Relaxed structures from a DFT study of amorphous Ir35Ta65; melt-quenched

They can include metastable forms, forms that only their symmetry keeps from distorting, and reference structures, such as a clean host or a free molecule. Many lattices were held, and may come from another functional. Learned potentials proposed many of the starting structures, and made any amorphous part.

A cell of the glass (49 Ir and 91 Ta atoms), relaxed in PBEsol with its volume free:
140
Lattice="13.3282 0 0 0 13.3282 0 0 0 13.3282" pbc="T T T"
Ta 3.785 1.514 0.049
Ta 8.856 4.683 0.219
Ir 1.617 12.792 0.154
Ir 8.435 1.939 0.309
Ir 5.531 12.09 0.434
Ta 12.971 1.876 0.457
Ir 13.064 7.379 0.467
Ta 6.822 9.733 0.48
Ta 8.288 12.316 0.496
Ta 10.611 0.628 0.618
Ta 1.822 3.358 0.576
Ir 12.348 4.541 0.706
Ta 2.313 7.901 0.693
Ta 6.217 3.365 0.787
Ir 10.378 6.841 0.882
Ta 3.898 5.183 1.076
Ta 9.282 9.529 1.266
Ta 7.808 6.892 1.712
Ta 11.887 9.355 1.699
Ta 12.877 12.287 1.754
Ta 6.332 0.725 1.944
Ta 1.251 5.636 1.944
Ir 5.291 7.274 1.878
Ta 1.373 10.199 1.998
Ta 10.572 3.26 2.063
Ta 4.461 9.773 2.091
Ta 3.442 12.43 2.198
Ir 10.296 12.04 2.417
Ta 1.592 1.132 2.462
Ir 4.244 2.091 2.535
Ir 7.863 3.209 2.631
Ta 12 6.188 2.838
Ta 6.931 11.384 2.761
Ir 11.795 1.05 2.904
Ir 9.38 5.459 3.042
Ta 0.009 3.461 3.236
Ta 5.772 4.798 3.332
Ir 0.823 7.991 3.289
Ir 7.273 8.91 3.316
Ta 8.986 0.885 3.361
Ta 3.318 6.845 3.488
Ir 10.135 8.072 3.462
Ta 2.85 3.887 3.582
Ir 12.128 10.184 3.98
Ir 1.014 12.07 3.963
Ir 2.724 9.966 4.08
Ta 9.239 10.592 4.145
Ir 4.786 11.958 4.309
Ta 6.122 2.161 4.539
Ir 5.943 6.902 4.734
Ir 0.301 1.211 4.832
Ta 1.075 5.642 4.836
Ta 5.152 9.367 4.815
Ir 7.209 13.025 4.763
Ta 3.074 0.626 4.856
Ta 8.708 3.857 4.979
Ir 11.393 4.91 4.98
Ta 11.693 12.542 4.953
Ta 11.13 2.305 5.065
Ta 8.513 6.921 5.124
Ta 12.385 7.645 5.228
Ta 3.895 5.193 5.867
Ta 2.687 8.115 5.897
Ta 0.415 10.003 5.95
Ta 1.61 3.032 6.054
Ta 10.474 9.452 6.099
Ir 4.154 2.539 6.184
Ir 6.412 4.353 6.194
Ta 7.455 9.61 6.3
Ta 3.17 11.215 6.288
Ta 8.944 12.104 6.445
Ta 8.114 1.677 6.504
Ta 0.984 12.618 6.674
Ta 5.509 13.203 6.658
Ta 13.076 4.586 7.093
Ir 10.293 3.59 7.21
Ir 10.367 0.802 7.348
Ta 12.786 1.492 7.291
Ta 10.841 6.198 7.328
Ta 6.12 7.023 7.266
Ir 0.655 7.081 7.264
Ir 8.706 7.535 7.619
Ta 4.859 9.613 7.697
Ta 11.649 11.835 7.662
Ir 3.559 6.694 7.869
Ta 8.124 4.76 8.112
Ta 12.118 8.762 8.084
Ta 2.843 1.214 8.18
Ta 5.891 2.475 8.161
Ir 3.041 3.96 8.293
Ir 6.944 11.599 8.266
Ir 9.611 10.055 8.539
Ta 2.203 8.987 8.678
Ir 0.316 10.698 8.703
Ir 2.846 11.723 8.696
Ir 0.687 2.808 9.105
Ta 7.216 9.2 9.167
Ta 9.23 12.52 9.201
Ta 9.177 2.26 9.341
Ir 0.587 13.3 9.268
Ta 4.931 12.88 9.376
Ta 11.552 3.925 9.478
Ta 5.159 4.858 9.491
Ir 12.497 6.245 9.487
Ta 1.791 6.093 9.582
Ir 7.168 0.763 9.759
Ir 7.242 6.519 9.88
Ta 10.188 7.866 9.939
Ta 11.644 1.02 9.99
Ta 4.682 7.544 9.956
Ir 4.366 1.93 10.292
Ta 11.586 10.917 10.417
Ta 4.407 10.186 10.559
Ta 13.265 8.397 10.682
Ir 9.274 4.908 10.757
Ta 2.454 3.65 10.921
Ta 1.564 11.341 10.927
Ta 7.265 3.374 11.092
Ta 1.714 1.033 11.3
Ta 6.84 11.666 11.28
Ir 2.363 8.486 11.371
Ir 6.619 8.715 11.506
Ta 9.027 10.276 11.512
Ta 9.428 0.029 11.597
Ir 13.165 3.355 11.648
Ir 3.914 12.734 11.714
Ir 3.577 6.013 11.779
Ta 11.422 5.867 11.892
Ta 10.547 2.849 12.055
Ta 12.617 12.94 12.115
Ir 4.734 3.715 12.195
Ta 0.993 5.744 12.216
Ta 8.744 7.362 12.216
Ta 6.306 0.913 12.272
Ta 6.398 5.834 12.391
Ta 11.108 8.757 12.419
Ta 4.656 8.098 12.875
Ta 0.226 10.166 12.898
Ta 3.182 10.555 13.141
Ir 10.91 11.325 13.203

A cell of the glass (49 Ir and 91 Ta atoms), relaxed in PBEsol with its volume free:
140
Lattice="13.3217 0 0 0 13.3217 0 0 0 13.3217" pbc="T T T"
Ta 4.46 3.551 0.022
Ta 0.404 5.705 0.118
Ta 6.937 5.163 0.266
Ir 2.279 7.46 0.466
Ta 0.989 12.138 0.456
Ir 11.881 7.553 0.68
Ir 2.426 10.047 0.719
Ir 7.634 10.847 0.881
Ir 4.86 6.534 1.034
Ta 6.707 8.381 0.986
Ta 10.222 9.787 1.122
Ta 5.048 10.587 1.057
Ta 8.518 13.219 1.105
Ta 9.243 6.867 1.165
Ir 3.428 12.544 1.257
Ta 11.259 12.528 1.29
Ir 4.476 1.518 1.474
Ta 2.779 5.186 1.734
Ir 12.785 10.237 1.697
Ir 1.601 1.185 1.799
Ta 6.931 2.272 1.794
Ta 12.393 1.671 1.945
Ta 11.338 5.149 1.98
Ta 9.765 2.265 2.129
Ir 5.439 4.296 2.467
Ir 8.378 4.644 2.515
Ta 3.983 8.502 2.506
Ta 0.421 3.986 2.613
Ta 5.937 12.743 2.591
Ta 0.778 6.9 2.682
Ta 11.537 8.011 3.147
Ir 8.979 8.664 3.145
Ta 2.176 11.036 3.146
Ir 9.142 11.453 3.052
Ir 13.262 12.643 3.082
Ta 3.074 2.926 3.161
Ta 6.677 6.699 3.215
Ta 6.728 9.904 3.477
Ir 7.928 0.481 3.724
Ta 3.276 0.28 3.773
Ir 3.876 6.301 3.885
Ir 0.539 9.267 3.898
Ta 10.693 0.346 3.974
Ir 5.483 1.923 4.006
Ta 11.379 10.743 4.082
Ta 11.404 3.184 4.24
Ta 9.694 6.149 4.193
Ir 4.468 10.838 4.287
Ta 0.612 1.528 4.547
Ta 8.275 2.888 4.572
Ta 12.559 6.028 4.794
Ta 1.928 4.787 4.874
Ta 5.192 4.312 5.126
Ir 7.655 5.204 5.298
Ta 1.964 7.539 5.312
Ir 7.397 8.012 5.391
Ta 4.745 8.361 5.397
Ta 5.79 12.944 5.399
Ta 0.234 12.048 5.472
Ta 10.203 8.589 5.616
Ta 8.823 11.807 5.57
Ir 2.299 10.056 5.846
Ta 3.227 2.475 6.02
Ir 6.644 10.526 6.07
Ir 2.827 12.748 6.097
Ta 13.244 3.66 6.337
Ta 13.004 8.93 6.32
Ir 8.74 1.085 6.394
Ta 11.547 1.154 6.512
Ir 6.067 2.235 6.543
Ta 10.28 4.014 6.575
Ta 3.516 5.919 7.005
Ta 11.246 10.964 6.975
Ir 6.008 5.949 7.149
Ir 11.304 6.37 7.054
Ta 8.684 6.734 7.313
Ta 4.442 10.902 7.31
Ta 1.242 0.928 7.524
Ir 8.609 9.518 7.482
Ta 0.613 6.293 7.614
Ta 7.808 3.872 7.694
Ta 4.568 0.655 7.795
Ta 6.009 8.369 7.909
Ta 7.307 12.65 7.894
Ta 2.671 8.548 7.993
Ta 0.99 11.122 7.969
Ta 1.896 3.491 8.32
Ir 9.887 12.775 8.305
Ir 12.257 2.742 8.47
Ir 12.556 13.03 8.454
Ta 4.987 3.766 8.622
Ta 10.767 8.464 8.556
Ta 9.686 2.027 8.813
Ir 7.021 1.653 9.014
Ir 0.013 8.854 8.969
Ir 6.711 10.505 9.169
Ir 2.99 12.007 9.153
Ta 10.023 5.089 9.313
Ir 2.575 5.688 9.402
Ta 7.07 5.883 9.535
Ir 12.135 6.565 9.73
Ta 9.211 10.77 9.753
Ta 3.006 1.13 9.867
Ta 4.537 7.243 9.936
Ta 11.949 10.9 9.9
Ta 8.247 8.178 9.953
Ir 4.283 9.788 9.971
Ta 5.46 12.582 10.126
Ta 0.415 2.011 10.546
Ta 11.119 0.276 10.738
Ta 7.914 3.537 10.729
Ta 0.304 4.643 10.725
Ta 1.545 10.111 10.711
Ta 0.852 12.711 10.709
Ta 8.209 0.133 10.932
Ir 10.925 3.003 10.864
Ir 3.014 3.433 10.886
Ta 1.174 7.318 10.863
Ta 5.486 1.942 11.053
Ir 5.484 4.65 11.172
Ta 10.975 8.669 11.424
Ir 8.818 6.145 11.754
Ta 6.473 10.342 11.761
Ir 6.266 7.197 11.958
Ta 3.533 11.614 11.964
Ta 3.177 5.741 12.116
Ta 11.256 5.904 12.116
Ir 12.304 11.338 12.345
Ta 9.646 11.506 12.339
Ir 8.6 8.88 12.442
Ta 4.192 8.706 12.475
Ta 2.809 0.922 12.554
Ir 13.054 0.782 12.8
Ir 7.705 1.967 12.778
Ta 0.28 9.027 12.942
Ir 10.346 1.251 13
Ta 5.884 13.058 13.024
Ta 12.161 3.4 13.104
Ta 1.621 3.245 13.249
Ta 9.427 3.935 13.228

A cell of the glass (49 Ir and 91 Ta atoms), relaxed in PBEsol with its volume free:
140
Lattice="13.2972 0 0 0 13.2972 0 0 0 13.2972" pbc="T T T"
Ta 3.54 1.601 0.039
Ta 3.766 12.074 0.001
Ir 11.456 3.563 0.208
Ta 5.571 7.554 0.252
Ta 3.189 9.254 0.348
Ir 8.28 7.962 0.41
Ta 0.424 5.329 0.462
Ta 3.104 4.23 0.557
Ta 11.334 9.148 0.629
Ta 7.4 5.058 1.02
Ir 0.627 8.09 0.961
Ta 6.09 10.423 1.026
Ir 5.449 2.869 1.348
Ta 0.69 10.909 1.309
Ta 10.596 1.21 1.599
Ta 7.742 1.812 1.6
Ta 2.799 6.72 1.583
Ir 1.473 2.507 1.658
Ir 11.725 6.694 1.727
Ta 13.084 0.309 1.979
Ir 7.875 12.492 1.983
Ir 2.416 0.104 2.085
Ta 5.228 0.043 2.152
Ir 8.474 9.935 2.294
Ta 11.103 11.315 2.334
Ta 9.687 3.715 2.458
Ta 12.682 3.756 2.472
Ir 9.253 6.194 2.483
Ir 3.636 11.056 2.517
Ta 5.034 5.382 2.66
Ta 7.141 7.615 2.725
Ta 4.644 8.383 2.919
Ta 2.094 9.039 3.048
Ir 12.637 9.198 3.036
Ta 3.67 2.525 3.165
Ir 2.127 4.633 3.151
Ta 0.319 6.652 3.435
Ta 10.089 8.525 3.503
Ir 9.041 1.202 3.837
Ta 5.968 10.829 3.931
Ta 6.509 2.634 4.018
Ir 7.284 5.046 3.996
Ta 0.701 11.719 3.964
Ir 11.385 13.17 4.033
Ta 0.854 1.48 4.206
Ta 11.179 5.47 4.237
Ta 9.058 11.677 4.278
Ta 3.776 13.289 4.321
Ir 6.615 13.264 4.387
Ta 11.509 2.493 4.481
Ta 2.786 6.647 4.781
Ir 7.612 8.987 4.884
Ir 11.433 10.584 5.126
Ta 0.365 4.291 5.21
Ta 3.184 10.859 5.22
Ta 4.436 4.476 5.346
Ta 5.959 6.91 5.285
Ir 11.643 7.775 5.307
Ta 0.72 8.998 5.309
Ta 9.107 3.554 5.404
Ir 2.457 2.75 5.68
Ta 8.88 6.493 5.712
Ir 3.959 8.643 5.753
Ta 12.65 12.985 6.226
Ta 4.892 1.85 6.281
Ir 7.582 11.4 6.325
Ta 7.734 1.018 6.403
Ir 10.349 1.205 6.377
Ta 2.296 0.153 6.484
Ta 9.526 9.239 6.535
Ta 6.815 3.84 6.794
Ta 5.249 12.429 6.755
Ta 11.319 4.548 6.866
Ta 0.067 6.477 6.886
Ir 1.011 11.026 6.872
Ir 2.377 5.229 6.964
Ta 6.104 9.398 7.107
Ta 13.181 2.198 7.168
Ta 9.994 11.962 7.178
Ir 12.532 9.131 7.467
Ir 10.759 7.115 7.749
Ta 1.871 8.203 7.704
Ta 4.223 6.996 7.771
Ir 6.641 6.312 7.876
Ta 3.344 10.677 8.07
Ir 4.625 4.238 8.184
Ta 8.941 5.072 8.207
Ir 8.802 2.465 8.279
Ta 2.479 2.725 8.399
Ir 12.074 11.64 8.564
Ir 3.76 0.213 8.727
Ir 0.379 4.402 8.692
Ir 7.877 12.951 8.663
Ta 0.999 13.223 8.701
Ta 11.09 0.899 8.831
Ta 6.028 1.612 8.868
Ta 8.1 10.408 8.94
Ta 8.321 7.774 9.079
Ta 10.682 9.449 9.137
Ir 11.241 3.444 9.188
Ir 5.599 8.627 9.503
Ta 0.752 10.249 9.456
Ta 2.422 5.735 9.605
Ta 5.453 11.436 9.589
Ir 6.877 4.021 9.705
Ta 0.028 7.532 9.835
Ir 0.024 2.069 10.043
Ta 10.612 6.306 10.176
Ta 2.999 8.62 10.341
Ta 5.121 6.067 10.432
Ta 10.001 12.117 10.572
Ta 8.298 1.263 10.675
Ta 4.217 3.262 10.659
Ta 2.756 11.569 10.731
Ta 9.34 3.932 10.794
Ta 2.353 0.977 10.927
Ta 12.988 12.724 10.899
Ir 5.022 0.616 11.172
Ta 12.497 4.609 11.207
Ir 7.428 11.879 11.222
Ta 1.751 3.737 11.41
Ir 11.654 10.226 11.411
Ta 7.737 6.196 11.453
Ta 7.13 9.245 11.528
Ta 11.005 1.604 11.649
Ta 9.696 8.449 11.586
Ir 1.734 6.897 11.939
Ir 4.781 9.982 11.861
Ta 6.52 2.993 12.11
Ta 0.746 9.636 12.099
Ir 12.269 7.253 12.244
Ir 9.205 0.139 12.94
Ta 0.153 1.94 12.88
Ir 5.261 5.126 12.872
Ir 1.293 12.748 12.901
Ir 8.907 3.007 13.079
Ta 10.034 5.865 13.133
Ta 6.461 13.27 13.108
Ta 9.02 10.813 13.191
Ta 11.701 12.268 13.167
